ωB97M(2)//PBE0-D3(BJ) run on gas-phase reaction Se(NiPr2)2 → Se(NiPr2) + NiPr2 (remark: not checked against measurements) finished: BDE at 298 K = 162.1 kJ mol⁻¹
ωB97M(2)//PBE0-D3(BJ) run on gas-phase reaction HfCp2Cl2 → HfCp2Cl + Cl (remark: not checked against measurements) finished: BDE at 298 K = 452.1 kJ mol⁻¹
ωB97M(2)//PBE0-D3(BJ) run on gas-phase reaction SnMe3(NEt2) → SnMe3 + NEt2 (remark: not checked against measurements) finished: BDE at 298 K = 271.6 kJ mol⁻¹
r²SCAN-D4//PBE0-D3(BJ) run on gas-phase reaction Co(C2H4)(CO)2(NO) → Co(C2H4)(CO)(NO) + CO (remark: this method missed its lab check; the functionals disagree widely; the program warned about an electronic state) finished: BDE at 298 K = 145.4 kJ mol⁻¹
r²SCAN-D4//PBE0-D3(BJ) run on gas-phase reaction Si(NMe2)3(NiPr2) → Si(NMe2)3 + NiPr2 (remark: not checked against measurements) finished: BDE at 298 K = 348.7 kJ mol⁻¹
r²SCAN-D4//PBE0-D3(BJ) run on gas-phase reaction MoO2F2 → MoO2F + F finished: BDE at 298 K = 563.9 kJ mol⁻¹
CCSD(T)//PBE0-D3(BJ) run on gas-phase reaction TiFCl3 → TiFCl2 + Cl finished: BDE at 298 K = 374.9 kJ mol⁻¹
ωB97M-V//PBE0-D3(BJ) run on gas-phase reaction Co(acac)2 → Co(acac) + acac, acac: acetylacetonato (remark: not checked against measurements) finished: BDE at 298 K = 439.8 kJ mol⁻¹, ΔGr at 298 K and 1 bar = 376 kJ mol⁻¹, ΔGr at 500 K and 1 bar = 332 kJ mol⁻¹, ΔGr at 700 K and 1 bar = 288 kJ mol⁻¹